DFT results

| compound | symmetry | functional | hole mass (harmonic mean over directions) [m_e] | shear modulus (Hill average) [GPa] | Young's modulus (Hill average) [GPa] | elastic constant C11 [GPa] | elastic constant C12 [GPa] |
|---|---|---|---|---|---|---|---|
| NaLuPo2 | R-3m | vdW-DF-C09 | 0.183 | 20.39 | 50.51 | 68.88 | 18.65 |